Calculated properties

Compound; Symmetry; Case; Method; Remark; Result
additional C atom in a-Ti₄₇N₃₃O₂₀; -; one periodic cell, energetically preferred site, d(Ti) = 2.04, 2.08, 2.11, 2.13, 2.18, 2.29 Å; r²SCAN; "a most stable site has a host atom moved to another place, and a lower one may have been missed; a learned potential made the glass"; "C Bader charge -1.86 e; approx. partial volume V_C -7.7 Å^3; ΔM_cell on adding C 0.02 Bohr magnetons; maximum host-atom displacement d_max (found for oxygen) 4.26 Å"
bare (110)-oriented tantalum surface; -; C atom (bonded to H and 2 C, and to 2 Ta of the surface) of intact adsorbed acetylacetone (enol), coverage 0.81 × 10¹⁴ cm⁻²; r2SCAN on r2SCAN+rVV10 geometries; -; "net Bader charge of the carbon atom in the ground state -0.45 e; atoms-in-molecules (AIM) charge on C with the core vacancy present and its charge counted -1.29 e; core-hole-induced increase in the adsorbate's Bader electron count (overestimates CT) 0.79"
bare AlN(101̄0) surface; -; "C atom (in C9H17N2Zr; bonded to 3 H and N; one of 4 alike) of reacted ZrCp(NMe2)3 (split into C9H17N2Zr (on Al and N) and C2H6N (on Al)), coverage 0.59 × 10¹⁴ cm⁻²"; r2SCAN on r2SCAN+rVV10 geometries; other products may be lower; "net Bader charge of the carbon atom in the ground state 0.27 e; atoms-in-molecules (AIM) charge on C with the core vacancy present and its charge counted -0.79 e; core-hole-induced increase in the adsorbate's Bader electron count (overestimates CT) 0.19; range of initial-state C 1s core-level shifts among like atoms (max − min) 0.47 eV"
bare Mo(110); -; "C atom (bonded to 3 H and C; one of 6 alike) of intact adsorbed 2,2,6,6-tetramethyl-3,5-heptanedione (enol), coverage 0.65 per nm²"; r2SCAN on r2SCAN+rVV10 geometries; -; "net Bader charge of the carbon atom in the ground state 0.00 e; atoms-in-molecules (AIM) charge on C with the core vacancy present and its charge counted -1.08 e; core-hole-induced increase in the adsorbate's Bader electron count (overestimates CT) 0.50; range of initial-state C 1s core-level shifts among like atoms (max − min) 0.38 eV"
α-cristobalite SiO₂(101) with 4.9 Q³ silanols/nm²; -; "C atom (bonded to 3 H and C; one of 8 alike) of intact adsorbed Zr(OiPr)4, coverage 0.61 × 10¹⁴ cm⁻²"; r2SCAN on r2SCAN+rVV10 geometries; at best metastable, as a reacted form is lower; "net Bader charge of the carbon atom in the ground state -0.02 e; atoms-in-molecules (AIM) charge on C with the core vacancy present and its charge counted -1.13 e; core-hole-induced increase in the adsorbate's Bader electron count (overestimates CT) 0.06; range of initial-state C 1s core-level shifts among like atoms (max − min) 0.34 eV"
amino-functionalized (001) facet of monoclinic-phase HfO₂, carrying 3.8 NH₂ bridges and 3.8 OH bridges per nm²; -; "C atom (in C8H25N4Sn; bonded to 3 H and N; 1.8 Å above the adsorbate-free surface's top heavy atom; one of 2 alike) of reacted Sn(NMe2)4 (turned into C8H25N4Sn (with H from the slab, on Hf and N)), coverage 0.95 × 10¹⁴ cm⁻²"; r2SCAN on r2SCAN+rVV10 geometries; "the surface is metastable, as it has a lower form; other products may be lower"; "net Bader charge of the carbon atom in the ground state 0.32 e; atoms-in-molecules (AIM) charge on C with the core vacancy present and its charge counted -0.83 e; core-hole-induced increase in the adsorbate's Bader electron count (overestimates CT) 0.13; range of initial-state C 1s core-level shifts among like atoms (max − min) 0.05 eV"
bare Cu(111); -; "C atom (in C2H6In; bonded to 3 H and In; one of 2 alike) of the adsorbed product of the step InMe3 → InMe2* + Me*, coverage 1.14 per nm²"; r2SCAN on r2SCAN+rVV10 geometries; the product may have lower forms; "net Bader charge of the carbon atom in the ground state -0.37 e; atoms-in-molecules (AIM) charge on C with the core vacancy present and its charge counted -1.22 e; core-hole-induced increase in the adsorbate's Bader electron count (overestimates CT) 0.63; range of initial-state C 1s core-level shifts among like atoms (max − min) 0.06 eV"
bare amorphous Al2O3; -; "C atom (bonded to H and 2 C; C-C 1.38 to 1.39 Å; one of 2 alike) of intact adsorbed pyridine, coverage 0.90 per nm²"; r2SCAN on r2SCAN+rVV10 geometries; "one small patch, and a learned potential made the glass; a bond of the surface opens"; net Bader charge of the carbon atom in the ground state 0.02 e
bare GaN(101̄0) surface; -; "C atom (in C5HF6O2; bonded to H and 2 C) of reacted hexafluoroacetylacetone (enol) (split into C5HF6O2 (on Ga and N) and H (on N)), coverage 1.01 × 10¹⁴ cm⁻²"; r2SCAN on r2SCAN+rVV10 geometries; other products may be lower; "net Bader charge of the carbon atom in the ground state 0.09 e; atoms-in-molecules (AIM) charge on C with the core vacancy present and its charge counted -1.17 e; core-hole-induced increase in the adsorbate's Bader electron count (overestimates CT) 0.26"
bare Co(0001); -; C atom (bonded to H and 2 C, and to 2 Co of the surface) of intact adsorbed CoCp2, coverage 1.19 per nm²; r2SCAN on r2SCAN+rVV10 geometries; "partly dissociated, with a bond stretched by over 18%; at best metastable, as a reacted form is lower"; "net Bader charge of the carbon atom in the ground state -0.25 e; atoms-in-molecules (AIM) charge on C with the core vacancy present and its charge counted -1.23 e; core-hole-induced increase in the adsorbate's Bader electron count (overestimates CT) 0.79"
2×1-reconstructed Si(100) slab with both atoms of every dimer singly F-terminated; -; "C atom (in C9H17HfN2; bonded to 3 H and N; one of 4 alike) of reacted HfCp(NMe2)3 (split into C9H17FHfN2 (with F from the slab, with no bond to the surface) and C2H6N (on Si)), coverage 0.85 × 10¹⁴ cm⁻²"; r2SCAN on r2SCAN+rVV10 geometries; other products may be lower; "net Bader charge of the carbon atom in the ground state 0.37 e; atoms-in-molecules (AIM) charge on C with the core vacancy present and its charge counted -0.74 e; core-hole-induced increase in the adsorbate's Bader electron count (overestimates CT) 0.11; range of initial-state C 1s core-level shifts among like atoms (max − min) 0.20 eV"
β-Si₃N₄(0001) slab terminated by 6.0 NH₂ and 6.0 NH per square nanometer of surface; -; "C atom (in a molecule with no bond to the surface; bonded to O and 3 C; C-O 1.43 Å, C-C 1.52 to 1.53 Å; one of 3 alike) of intact adsorbed Hf(OtBu)4, coverage 0.67 × 10¹⁴ cm⁻²"; r2SCAN on r2SCAN+rVV10 geometries; -; "net Bader charge of the carbon atom in the ground state 0.58 e; atoms-in-molecules (AIM) charge on C with the core vacancy present and its charge counted -0.52 e; core-hole-induced increase in the adsorbate's Bader electron count (overestimates CT) 0.05"
trigonal Nb₂N (diniobium nitride); #162; Cᵢ, most stable site, C replaces N and kicks it off its lattice site, C bonded to 6 Nb, displaced N off-lattice; r²SCAN; -; "Bader charge on C -1.88 e; C Bader volume 10.8 Å^3"
4H-silicon carbide; -; Mg_Si-S_C associate, 4H, charge 0, sites Si[4 C, 1.88–1.89 Å] and C[4 Si, 1.89 Å]; r²SCAN; -; "C Bader charge (mean of 3 atoms, 2.4 Å from defect centre) -2.75 e; Si Bader charge (mean of 3 atoms, 2.8 Å from defect centre) 2.71 e; C Bader charge (mean of 4 atoms, 3.3 Å from defect centre) -2.73 e; Si Bader charge (mean of 3 atoms, 3.7 Å from defect centre) 2.73 e; net atomic charge from Bader analysis for one C atom 3.8 Å from the center of the defect -2.73 e; net atomic charge from Bader analysis for one C atom 4.2 Å from the center of the defect -2.73 e"
bare Pd(111); -; "C atom (bonded to H, 2 C and Ru; C-C 1.44 to 1.48 Å, C-Ru 2.14 Å; one of 2 alike) of intact adsorbed Ru(EtCp)2, coverage 0.95 per nm²"; r2SCAN on r2SCAN+rVV10 geometries; partly dissociated, with a bond stretched by over 18%; "net Bader charge of the carbon atom in the ground state -0.12 e; atoms-in-molecules (AIM) charge on C with the core vacancy present and its charge counted -1.15 e; core-hole-induced increase in the adsorbate's Bader electron count (overestimates CT) 0.89; range of initial-state C 1s core-level shifts among like atoms (max − min) 0.12 eV"
bare Cu2O(111); -; "C atom (in C3H7Cl2Si; bonded to 2 H, C and Si) of reacted Si(nPr)Cl3 (split into C3H7Cl2Si (on Cu and O) and Cl (on Cu)), coverage 0.81 per nm²"; r2SCAN on r2SCAN+rVV10 geometries; "another termination may be more stable; the surface is metastable, as it has a lower form; includes a rearrangement of the slab; other products may be lower"; "net Bader charge of the carbon atom in the ground state -0.75 e; atoms-in-molecules (AIM) charge on C with the core vacancy present and its charge counted -1.40 e; core-hole-induced increase in the adsorbate's Bader electron count (overestimates CT) 0.21"